DFT results

TlCu2PdCl8 (thallium copper palladium chloride) (P-1, #2) / r2SCAN+rVV10 / formation energy: -0.76 eV/atom
Cu2Br3Cl (C2/m) / r2SCAN+rVV10 shifted to the HSE06 gap / refractive index at 589 nm (at 61° from c): 1.99 / refractive index at 589 nm (along b): 2.71 / refractive index at 589 nm (at 20° from a): 3.38
BaCaHgCl6 (barium calcium mercury chloride) (P-31c, #163) / r2SCAN+rVV10 / nearest neighbours (Hg–Cl): 2.68 Å / nearest neighbours (Ca–Cl): 2.72 Å / nearest neighbours (Ba–Cl): 3.07 Å
CoSO4·4H2O (P21/c) / r2SCAN+U+rVV10 / largest spin moment within a sphere: 2.64 μB / best other order less best altermagnet: -0.1 meV per magnetic atom
K3ZnMn2F9 (potassium zinc manganese fluoride) (P-3m1, #164) / r2SCAN+U / mean Bader charge (K): 0.90 e / mean Bader charge (Zn): 1.51 e / mean Bader charge (Mn): 1.64 e / mean Bader charge (F): -0.83 e
YRh6As4 (yttrium rhodium arsenide) (P-6m2, #187) / r2SCAN meta-GGA / formation energy: -0.75 eV/atom
Bi2CdZrO6 (bismuth cadmium zirconium oxide) (R3, #146) / r2SCAN shifted to the HSE06 gap / onset of direct absorption at 1 per μm: 4.33 eV / calculated onset above band gap: 0.19 eV / onset of direct absorption at 10 per μm: 4.35 eV / direct absorption at 589 nm: 0.00 per μm / efficiency of an ideal solar cell 0.5 μm thick by direct absorption: 0.0 %
Rb2MgIBr3 (Immm) / r2SCAN+rVV10 / volume: 36.6 Å³/atom
Ca-Mg-Zn compound CaMgZn (Pbcm, #57) / r2SCAN meta-GGA / colour CIELAB (L*): 90 / colour CIELAB (a*): -1 / colour CIELAB (b*): 1 / colour CIELAB (C*): 2
Ag3Sb3O6(PO4)2 (P21/c, #14) / r2SCAN meta-GGA / elastic constant (C44): 67.1 GPa / elastic constant (C55): 54.3 GPa / elastic constant (C66): 37.4 GPa / elastic constant (C15): 9.8 GPa / elastic constant (C25): -13.0 GPa / elastic constant (C35): -30.0 GPa
PbLaInCl6 (lead lanthanum indium chloride) (P-31c, #163) / HSE06 hybrid DFT / calculated least direct gap: 4.32 eV / calculated band gap with spin-orbit coupling: 3.57 eV / calculated least direct gap with spin-orbit coupling: 3.60 eV
ZnAuF6 (zinc gold fluoride) (R-3, #148) / r2SCAN meta-GGA / energy above hull: 48 meV/atom / cohesive energy: 2.88 eV/atom / density: 6.04 g/cm³ / formation energy with spin-orbit coupling: -1.634 eV/atom
Ti-Fe-Al compound Ti3Fe4Al (P4/mmm, #123) / r2SCAN meta-GGA / bulk modulus: 204 GPa
AgBiPdF6 (silver bismuth palladium fluoride) (P42nm, #102) / r2SCAN meta-GGA / magnetic moment: 0.00 μB/atom
CrNb2O6 (chromium niobium oxide) (P42/mnm, #136) / r2SCAN+U / nearest neighbours (Cr–O): 1.96 Å / nearest neighbours (Nb–O): 2.00 Å
Sr-Ag-Zn compound Sr5Ag2Zn (I4/mcm, #140) / r2SCAN meta-GGA / calculated band gap: 0.00 eV